{"formula": "B₃P₂Sb", "sg": "Imm2", "case": "+1.2% strain applied along the [100] axis", "xc": "PBEsol", "strain energy [meV per atom]": 1.790, "uniaxial stress σ (positive in tension) [GPa]": 3.583}
{"formula": "RbMgTlF₄", "sg": "I4mm", "case": "+2.4% equibiaxial strain in (001), other strain components zero", "xc": "r2SCAN+D4", "strain energy [meV per atom]": 6.834, "mean in-plane stress (negative in compression) [GPa]": 2.631}
{"formula": "MgCd₄Se₅", "sg": "R3m", "case": "-2.4% (0001) biaxial strain", "xc": "LDA", "strain energy [meV per atom]": 9.010, "mean in-plane stress (negative in compression) [GPa]": -2.232}
{"formula": "ScAl₃N₄", "sg": "Amm2", "case": "+2% (010) biaxial strain", "xc": "r²SCAN", "strain energy [meV per atom]": 10.12, "mean in-plane stress (negative in compression) [GPa]": 7.236}
{"formula": "CaMn2P2", "sg": "P-3m1", "case": "-1.5% uniaxial strain along [0001]", "xc": "HSE06", "remark": "doubtful", "strain energy [meV per atom]": 1.358, "uniaxial stress σ (positive in tension) [GPa]": -1.428}
{"formula": "Si₃GeC₆", "sg": "Cm", "case": "-1.5% (100) biaxial strain", "xc": "OFR2", "strain energy [meV per atom]": 7.516, "mean in-plane stress (negative in compression) [GPa]": -7.438}
{"formula": "In2Ga4PAs5", "sg": "Pmm2", "case": "-3.6% uniaxial strain along [001], other dimensions held", "xc": "PBEsol", "strain energy [meV per atom]": 10.07, "uniaxial stress σ (positive in tension) [GPa]": -3.794}
{"formula": "Y₂BiO₂", "sg": "I4/mmm", "case": "-1.2% (100) biaxial strain", "xc": "SevenNet-l3i5 (machine-learned potential)", "strain energy [meV per atom]": 1.668, "mean in-plane stress (negative in compression) [GPa]": -1.072}
{"formula": "Ba₃SrNb₂O₉", "sg": "P-3m1", "case": "-4.5% equibiaxial strain in (10-10), other strain components zero", "xc": "PBEsol", "strain energy [meV per atom]": 49.94, "mean in-plane stress (negative in compression) [GPa]": -13.24}
{"formula": "γ-gallium selenide", "sg": "R3m", "case": "+2.4% strain applied along the [1-100] axis", "xc": "r2SCAN+D3(BJ)", "strain energy [meV per atom]": 4.060, "uniaxial stress σ (positive in tension) [GPa]": 2.227}
{"formula": "RuB (ruthenium monoboride)", "sg": "P-6m2", "case": "+1.2% (11-20) biaxial strain", "xc": "PET-OMAD-S (machine-learned potential)", "strain energy [meV per atom]": 5.368, "mean in-plane stress (negative in compression) [GPa]": 7.229}
{"formula": "Zn₂STe", "sg": "R3m", "case": "+2% (10-10) biaxial strain", "xc": "PBEsol", "strain energy [meV per atom]": 5.391, "mean in-plane stress (negative in compression) [GPa]": 2.127}
{"formula": "InAlPAs", "sg": "P3m1", "case": "-4.5% strain applied along the [1-100] axis", "xc": "r²SCAN", "strain energy [meV per atom]": 16.18, "uniaxial stress σ (positive in tension) [GPa]": -4.631}
{"formula": "In4N2PAs", "sg": "Pm", "case": "+4.5% shear strain between [010] and [001]", "xc": "PET-OMAD-S (machine-learned potential)", "strain energy [meV per atom]": 4.095, "τ [GPa]": 1.359}
{"formula": "InGa₂N₃", "sg": "Imm2", "case": "+2% (100) biaxial strain", "xc": "GAM", "strain energy [meV per atom]": 9.680, "mean in-plane stress (negative in compression) [GPa]": 5.805}
{"formula": "SrCa₂As₂", "sg": "P-3m1", "case": "+1.2% (0001) biaxial strain", "xc": "r²SCAN", "strain energy [meV per atom]": 2.036, "mean in-plane stress (negative in compression) [GPa]": 0.875}
{"formula": "CdI2-type hafnium disulfide", "case": "+1% strain applied along the [1-100] axis", "xc": "rev-vdW-DF2", "strain energy [meV per atom]": 0.854, "uniaxial stress σ (positive in tension) [GPa]": 1.335}
{"formula": "PbCd₂S₃", "sg": "Imm2", "case": "+1.5% strain applied along the [001] axis", "xc": "MACE-MPA-0 (machine-learned potential)", "strain energy [meV per atom]": 0.278, "uniaxial stress σ (positive in tension) [GPa]": 0.212}
{"formula": "ZnInF6", "sg": "R-3", "case": "+5.4% shear strain between [0001] and [1-100]", "xc": "PET-MAD-S 1.6 (machine-learned potential)", "strain energy [meV per atom]": 4.474, "τ [GPa]": 1.979}
{"formula": "Pt₂SeS", "sg": "Fmmm", "case": "-1.5% strain applied along the [100] axis", "xc": "LDA", "strain energy [meV per atom]": 1.953, "uniaxial stress σ (positive in tension) [GPa]": -1.982}
{"formula": "Au2SnSb", "sg": "R-3m", "case": "+0.75% biaxial strain in the (11-20) plane", "xc": "PET-OMat-S (machine-learned potential)", "strain energy [meV per atom]": 0.515, "mean in-plane stress (negative in compression) [GPa]": 0.430}
{"formula": "Ti2RuZn", "sg": "P4/mmm", "case": "+1% uniaxial strain along [001]", "xc": "PET-OMAD-S (machine-learned potential)", "strain energy [meV per atom]": 0.596, "uniaxial stress σ (positive in tension) [GPa]": 1.310}
{"formula": "Rb₂HfCl₂I₄", "sg": "C2/m", "case": "+1% strain applied along the [100] axis", "xc": "PBEsol", "strain energy [meV per atom]": 0.224, "uniaxial stress σ (positive in tension) [GPa]": 0.195}
{"formula": "Ti₄GaSn", "sg": "P-6m2", "case": "-4.5% (11-20) biaxial strain", "xc": "PET-OMAD-S (machine-learned potential)", "strain energy [meV per atom]": 50.21, "mean in-plane stress (negative in compression) [GPa]": -12.11}
{"formula": "CdHgSeTe", "sg": "Pm", "case": "+0.8% strain applied along the [001] axis", "xc": "N12", "strain energy [meV per atom]": 0.186, "uniaxial stress σ (positive in tension) [GPa]": 0.319}
{"formula": "Y2In", "sg": "P63/mmc", "case": "+1.2% uniaxial strain along [1-100]", "xc": "PET-OMat-S (machine-learned potential)", "strain energy [meV per atom]": 0.636, "uniaxial stress σ (positive in tension) [GPa]": 0.577}
{"formula": "TiSi3C4", "sg": "Amm2", "case": "+2% biaxial strain in the (001) plane, other dimensions held", "xc": "PBEsol", "strain energy [meV per atom]": 12.13, "mean in-plane stress (negative in compression) [GPa]": 8.588}
{"formula": "GaAl5PAs5", "sg": "P3m1", "case": "-2.4% biaxial strain in the (0001) plane", "xc": "PBEsol", "strain energy [meV per atom]": 14.01, "mean in-plane stress (negative in compression) [GPa]": -4.314}
{"formula": "Ba₂ZrPbO₆", "sg": "Fm-3m", "case": "+1% uniaxial deformation along [111], cell otherwise fixed", "xc": "vdW-DF-C09", "strain energy [meV per atom]": 1.099, "uniaxial stress σ (positive in tension) [GPa]": 2.258}
{"formula": "Cu2ZnSnS3Se", "sg": "P1", "case": "+2% uniaxial strain along [010]", "xc": "PBEsol", "strain energy [meV per atom]": 1.270, "uniaxial stress σ (positive in tension) [GPa]": 1.029}
{"formula": "ilmenite-type zinc metagermanate", "sg": "R-3", "case": "+1.2% (0001) biaxial strain", "xc": "PBEsol", "strain energy [meV per atom]": 3.853, "mean in-plane stress (negative in compression) [GPa]": 5.126}
{"formula": "HgSe (mercury selenide)", "sg": "Pnma", "case": "-2.25% (100) biaxial strain", "xc": "PET-OMAD-S+D3(BJ) (machine-learned potential)", "remark": "doubtful: it relaxed to a cell whose proportions differ from the given one's by over 8%", "strain energy [meV per atom]": 4.622, "mean in-plane stress (negative in compression) [GPa]": -1.249}